crystal	space group	case	functional	result
indium gallium nitride In$_3$GaN$_4$	Cm	-	r²SCAN	phononic thermal conductivity κ$_{ph}$ parallel to the crystallographic a axis at 300 K from the BTE at the r2SCAN level 53.96 W m⁻¹ K⁻¹; BTE-calculated b-direction phonon thermal conductivity κ$_{ph}$ at 300 K in r2SCAN 63.10 W m⁻¹ K⁻¹; c-axis phonon thermal conductivity κ$_{ph}$ at T = 300 K (Boltzmann transport equation, r²SCAN meta-GGA) 56.22 W m⁻¹ K⁻¹; MFP below which phonons contribute 50% of κ$_{lat}$ at 300 K (r²SCAN, BTE) 239.1 nm; average lattice thermal conductivity κ$_L$ at 300 K without isotope scattering (Boltzmann transport equation, r2SCAN) 58.29 W m⁻¹ K⁻¹; four-phonon scattering rate of heat-carrying phonons normalized to their total rate at 300 K (Boltzmann equation, r2SCAN functional) 6.0 %
magnesium nickel arsenide MgNi$_5$As$_2$	I4/mmm	-	r²SCAN	heat of formation -0.08 eV per atom
chalcopyrite-type ZnSiP$_2$	-	-	Boltzmann equation in r2SCAN	fractional contribution of intermode tunnelling to κ$_{ph}$ at T = 300 K from the phonon Boltzmann equation in r2SCAN 0.58 %; κ$_L$,max/κ$_L$,min at 300 K (r2SCAN, BTE) 1.01; lowest directional κ$_L$ at 300 K (r2SCAN, phonon BTE) 27.68 W m⁻¹ K⁻¹; average frequency-normalised phonon linewidth at 300 K (Boltzmann transport, r2SCAN) 0.62 %; r2SCAN direction-averaged lattice thermal conductivity κ$_L$ at 300 K 27.73 W m⁻¹ K⁻¹
copper tantalum niobium telluride Cu$_6$TaNbTe$_8$	P-4m2	-	HSE06 with independent particles	independent-particle optical dielectric constant from the HSE06 band structure 8.91; absorption coefficient α at λ = 248 nm from the HSE06 band structure 71.86 per μm
titanium silicide Ti$_5$Si$_3$	P6$_3$/mcm	-	r²SCAN	ρ(300 K) for 8 nm × 8 nm wire (r2SCAN, SOC-corrected where applicable) 38.8 uOhm cm; r2SCAN Drude scattering time τ of electrons at 300 K, including any SOC correction 16.1 fs; Ziman resistivity ρ$_e$-ph at T = 77 K (r²SCAN plus SOC correction, if any) 4.95 uOhm cm; ħω_p (r2SCAN, incl. any SOC correction) 2.56 eV; temperature coefficient of the phonon-limited resistivity at 300 K 0.392 % per K; r2SCAN electrical resistivity anisotropy ratio (max/min, including any SOC correction) 2.04
lutetium platinum phosphide LuPtP	P-6m2	-	r²SCAN	average volume per atom 18.2 A^3/atom
BaSrZrNbO6	F-43m	(311) surface	r²SCAN	γ$_{surf}$ 1.42 J m⁻²
mercury vanadium oxide HgVO$_3$	P-1	-	HSE06	computed energy gap 2.74 eV
copper mercury indium telluride CuHgInTe$_3$	C222$_1$	temperature: 300	Boltzmann equation in r2SCAN	average frequency-normalised phonon linewidth at 300 K (Boltzmann transport, r2SCAN) 3.16 %; fractional contribution of intermode tunnelling to κ$_{ph}$ at T = 300 K from the phonon Boltzmann equation in r2SCAN 5.60 %
Mo-Cr compound MoCr$_3$	Cmcm	(221) facet	r²SCAN	γ$_{surf}$ 2.71 J m⁻²
AlBiSeCl$_4$	I-4	-	r2SCAN+rVV10	magnetization M 0.00 μ_B/atom
copper gallium iodide CuGaI$_4$	I-4	-	r²SCAN	computed E$_P$ at the smallest direct gap 2.16 eV